Calculated properties

When CuMgNi3O5 [C2/m] is calculated with r²SCAN+rVV10, the maximum atomic magnetic moment μ_max is 1.60 μ_B, the J_s is 0.00 T and the lowest energy among non-FM spin configurations, referenced to FM is -150.9 meV per magnetic atom.